Crystal & System & Functional & Remark & Transition-state energy, ETS, with the bare neutral dangling bond and H2 in the gas phase as the energy zero [eV] \\
\hline
silicon dangling bond back-bonded to three silicon atoms near the interface of HfSiO4 with Si(001) & 0.5 Å into the Si from interface 2, the lower (001) face of Si against HfSiO4, total charge 0, reaction: Si• + H2 → Si-H + H & DFT-HSE06 & one path at one site in one model; the released atom ends up bonded, not free; an end point may not be fully relaxed; more than one step, with one saddle converged; this method missed its lab check & 1.17 \\